Calculated properties

Formula	Space group	System	Method	Remark	Surface energy [J m-2]	expt.
HfTi2MoN4	P-3m1	(11-20) surface, 4.4 Å film	r2SCAN meta-GGA	-	2.64	-
rhombohedral Ni3Si4(10-11) surface	R-3m, #166	9.3 Å film	BLYP	doubtful: it includes the strain energy of another functional's geometry	1.14	-
HfNi4P2	P42/mnm	(001) surface, 5.3 Å film	DFT (PBEsol)	-	2.31	-
tetragonal V5GaGe2(101) surface	I4/mcm, #140	8.5 Å film	r2SCAN meta-GGA	-	2.08	-
CuBiO2	C2/m	(010) surface, 3.6 Å film	AM05	doubtful: it includes the strain energy of another functional's geometry	0.30	-
orthorhombic Au4Si(110) surface	C222_1, #20	14.0 Å film	mBEEF	doubtful: it includes the strain energy of another functional's geometry	0.77	-
orthorhombic TiNb2Mo3(010) surface	Amm2, #38	11.4 Å film	r2SCAN meta-GGA	-	2.54	-
Ag3SeF2	Immm	(010) surface, 7.7 Å film	TM	doubtful: it includes the strain energy of another functional's geometry	0.47	-
tetragonal LaTiAlGe2(100) surface	I-4m2, #119	6.1 Å film	r²SCAN+SOC	doubtful: it includes the strain energy of another functional's geometry	1.46	-
tetragonal MgLaPdSi2(100) surface	I-4m2, #119	12.5 Å film	PET-MAD-S 1.6 (machine-learned potential)	-	1.39	-
rhombohedral IrRh2NiAl4(10-10) surface	R-3m, #166	6.0 Å film	HISS	doubtful: it includes the strain energy of another functional's geometry	2.23	-
orthorhombic CoPd5(100) surface	Cmmm, #65	5.7 Å film	HSE03	doubtful: it includes the strain energy of another functional's geometry	1.54	-
monoclinic CaP4(010) surface	P2_1/c, #14	7.7 Å film	DFT (PBEsol)	-	0.83	-
hexagonal YbCuBi(10-10) surface	P6_3mc, #186	11.9 Å film	r2SCAN meta-GGA	-	1.00	-
trigonal La2PdAl6(10-10) surface	P-3m1, #164	21.0 Å film	PET-OMAD-S (machine-learned potential)	-	0.88	-
tetragonal Ta3Mo5(100) surface	I4mm, #107	6.7 Å film	HSE06 hybrid DFT	doubtful: it includes the strain energy of another functional's geometry	3.26	-
monoclinic RhAsP(100) surface	P2_1, #4	16.2 Å film	HSE06 hybrid DFT	doubtful: it includes the strain energy of another functional's geometry	1.20	-
tetragonal LaInO(100) surface	P4/nmm, #129	4.0 Å film	r2SCAN meta-GGA	-	0.76	-
rhombohedral ZnSe(11-20) surface	R3m, #160	6.0 Å film	optB88-vdW	doubtful: it includes the strain energy of another functional's geometry	0.57	ZnSe (F-43m): surface energy 0.6 J/m² ((110) face, fracture energy, fracture experiments)
tetragonal ordered InP0.4As0.6(100) surface	I-4m2, #119	4.2 Å film	DFT-LDA	doubtful: it includes the strain energy of another functional's geometry	0.57	-
hexagonal Pd6SnTe2(10-10) surface	P-62m, #189	6.4 Å film	SevenNet-l3i5 (machine-learned potential)	-	0.64	-
tetragonal Pd2Ag2Al(110) surface	I4/mmm, #139	4.1 Å film	r²SCAN+SOC	-	1.31	-
tetragonal K3In2Br5(110) surface	I4/mmm, #139	9.8 Å film	r²SCAN+SOC	doubtful: it includes the strain energy of another functional's geometry	0.11	-
tetragonal Hf3Fe2Cu(110) surface	P4/mmm, #123	4.4 Å film	r2SCAN meta-GGA	-	2.02	-
orthorhombic V4Pd(010) surface	Fmmm, #69	4.2 Å film	HSE06 hybrid DFT	doubtful: it includes the strain energy of another functional's geometry	2.31	-
Nb3CN2	Immm	(001) surface, 18.8 Å film	PET-OMat-S (machine-learned potential)	-	1.62	-
orthorhombic TiVGe(001) surface	Pnma, #62	4.0 Å film	PET-MAD-S 1.6 (machine-learned potential)	-	2.48	-
Y4CS3	I4/mmm	(100) surface, 10.8 Å film	HSE06 hybrid DFT	doubtful: it includes the strain energy of another functional's geometry	0.64	-
rhombohedral Ta3Mo4(0001) surface	R-3m, #166	6.5 Å film	r²SCAN+SOC	doubtful: it includes the strain energy of another functional's geometry	3.71	-
orthorhombic Ba2CaF6(010) surface	Immm, #71	5.9 Å film	optB88-vdW	doubtful: it includes the strain energy of another functional's geometry	0.83	-
Pb2Sn2HgS5	Cm	(010) surface, 8.3 Å film	r2SCAN meta-GGA	-	0.17	-
tetragonal ThCuPO(100) surface	P4/nmm, #129	11.6 Å film	HSE06 hybrid DFT	doubtful: it includes the strain energy of another functional's geometry	1.51	-